Calculated properties

(111)-oriented L12 PdFe₃ surface, 8.6 Å film by GGA-PBE -> work function 4.68 eV